DFT results

Q: What does rSCAN give for Bi3AsS3 (R3m)?
A: The CBM effective mass is 1.05 m_0.

Task: estimate the RPBE result for HfMg2SiO6 (R3, no. 146).
Answer: CBM effective mass 0.58 m_0

Task: estimate the LDA result for GaLiCs2H4F2 (C2/m, no. 12) (+2% uniaxial deformation along [001]).
Answer: CBM effective mass 0.55 m_0

Q: What does LDA give for gamma-Ge3N4 (Fd-3m) (+2% uniaxial strain along [110], other dimensions held)?
A: The CBM effective mass is 0.19 m_0.

Q: What does LDA give for TiHfO4 (Cmmm) (+1.6% biaxial strain in the (001) plane)?
A: The CBM effective mass is 0.89 m_0.

Task: estimate the GLLB-SC result for Ga5InN6 (R3, no. 146) (under biaxial strain of +1.6% in the (11-20) plane, other dimensions fixed).
Answer: CBM effective mass 0.13 m_0

Task: estimate the LDA result for As2O5 (Fdd2, no. 43).
Answer: CBM effective mass 0.65 m_0

Q: What does GLLB-SC give for Zn2CdMgS4 (P3m1, no. 156) (-1% uniaxial deformation along [0001])?
A: The CBM effective mass is 0.21 m_0.